[r2SCAN meta-GGA] SrPdTl2 (space group Cmcm): E_f = -0.49 eV atom⁻¹
[PBE+U] NiCoO2 (space group Fd-3m) (remark: the magnetic order is undecided): net magnetization = 0.00 Bohr magnetons per atom